Simulation summary

monoclinic Ta₃Li₁₁O₉F₄ [Cm, No. 8] (gap: HSE06, wavelength: 589, thickness: 500) was studied in r2SCAN with spin-orbit coupling, by independent particles and with the shift to HSE06's gap, where absorption reaches 1 per μm, where its photon energy at which absorption reaches 1 per μm with spin-orbit coupling equals 2.88 eV.
Within PBE with spin-orbit coupling, by independent particles and with the shift to HSE06's gap, where absorption reaches 1 per μm, cubic thorium iridium antimonide ThIrSb [F4̄3m, No. 216] (gap: HSE06, wavelength: 589, thickness: 500) is found to have a photon energy at which absorption reaches 1 per μm with spin-orbit coupling of 0.99 eV.
tetragonal barium hafnium sulfide Ba₂HfS₄ [I4/mmm, No. 139] (gap: HSE06, wavelength: 589, thickness: 500) was studied in r2SCAN with spin-orbit coupling, by independent particles and with the shift to HSE06's gap, where absorption reaches 1 per μm (remark: by direct transitions alone, 0.25 eV above the indirect gap), where its photon energy at which absorption reaches 1 per μm with spin-orbit coupling equals 1.87 eV.
monoclinic NaKSb₂S₄ [C2, No. 5] (gap: HSE06, wavelength: 589, thickness: 500) was studied in r2SCAN with spin-orbit coupling, by independent particles and with the shift to HSE06's gap, where absorption reaches 1 per μm (remark: 0.37 eV above the gap), where its photon energy at which absorption reaches 1 per μm with spin-orbit coupling equals 2.20 eV.